Computed values

Formula; System; Theory; Remark; Result
missing C atom near the interface of SiO2 on the polar faces of 4H-SiC; site bound to 4 Si in 4H-SiC, 3.8 Å from interface 1, where its (0001) silicon face meets SiO2; HSE06 hybrid DFT; one site in one model; "net spin moment (charge state -2) 0.00 μB; shortest distance across the vacancy, Si-Si (charge state -2) 2.49 Å"
missing O atom near the interface of amorphous SiO2 with amorphous InGaZnO4; a-InGaZnO4 side, 2.2 Å from interface 1, local coordination 1 Ga + 1 In + 1 Zn; HSE06 hybrid DFT; one site in one model; "net spin moment (charge state 0) 0.00 μB; shortest distance across the vacancy, Ga-Zn (charge state 0) 2.45 Å"
interstitial H near the interface of SiO2 on Si(001) under 1.5% biaxial tension; on the a-SiO2 side, 0.4 Å from interface 1, bonds: 1 Si at charge +1, 1 H at charge -1; HSE06 hybrid DFT; "one site in one model; the defect moves or rebonds away from this site; its depth differs with its charge"; "net spin moment (charge state -1) 0.00 μB; length of the H atom's shortest bond, to H (charge state -1) 0.744 Å; intrinsic atomic orbital (IAO) charge of the H atom (charge state -1) -0.01 e"